DFT results

HSE run on W2RuSe4 (P-1), (100) surface, 13.1 Å film finished: electron affinity = 4.12 eV
N12-SX run on Tl2ZrBr6, (001) film, about 12 Å thick (on the ordered crystal's own axes), with Cl for the outermost Br finished: electron affinity = 3.43 eV
r²SCAN run on HfZr2S6 (P-3m1), (11-20) surface, 4.7-Å-thick slab finished: electron affinity = 4.79 eV
PBEsol+D3 run on Al2BP2As (I-4m2), (100) surface, 3.6-Å-thick slab finished: electron affinity = 3.59 eV
r²SCAN run on Rb2KTcO4 (I-4), (100) surface, 12.7-Å-thick slab finished: electron affinity = 2.28 eV
r²SCAN run on double perovskite Ca2FeOsO6, (010) surface, 8.3-Å-thick slab (remark: doubtful: the run may have ended in a false, metastable or unconverged electronic or spin state) finished: electron affinity = 4.82 eV
r2SCAN+rVV10 run on BaCaPb (P4/nmm), (101) surface, 8.9-Å-thick slab finished: electron affinity = 3.67 eV
DFT-LDA run on In4GaAsSb4 (Imm2), (010) surface, 9.0-Å-thick slab finished: electron affinity = 4.21 eV